Calculated properties

RbVS2O8 (P-3, No. 147); r2SCAN+U; formation energy: -1.98 eV per atom
Ni3MgLa2Sb4 (P-4m2, No. 115); DFT-r2SCAN; formation energy: -0.72 eV per atom
ScYSi2 (Amm2, No. 38); DFT-r2SCAN; formation energy: -0.85 eV per atom
Nb2S2IBr (Imm2, No. 44); r2SCAN+rVV10; formation energy: -1.15 eV per atom
ErCoGe2 (Cmcm); DFT-r2SCAN; formation energy: -0.59 eV per atom
Ga8NiMg2 (P4/mmm, No. 123); DFT-r2SCAN; formation energy: -0.11 eV per atom
LaCu2Si (R-3m); DFT-r2SCAN; formation energy: -0.42 eV per atom
Nb3IrRb2O12 (R-3m, No. 166); DFT-r2SCAN; formation energy: -2.21 eV per atom
BaPdBi2 (Cmmm); r2SCAN+rVV10; formation energy: -0.71 eV per atom
InPtGe (R-3m, No. 166); DFT-r2SCAN; formation energy: -0.44 eV per atom
Ba3As4P (Pnma, No. 62); r2SCAN+rVV10; formation energy: -1.00 eV per atom
RbPbMn2Br8 (P-3); r2SCAN+U+rVV10; formation energy: -1.14 eV per atom
Cu6GdNaO8 (Pm-3, No. 200); DFT-r2SCAN; formation energy: -1.30 eV per atom
Al4Au3CuLa2 (P-4m2, No. 115); DFT-r2SCAN; formation energy: -0.74 eV per atom
Pd5Ag (Pmmn); DFT-r2SCAN; formation energy: -0.01 eV per atom
HgLiNaO2 (P3m1, No. 156); DFT-r2SCAN; formation energy: -1.18 eV per atom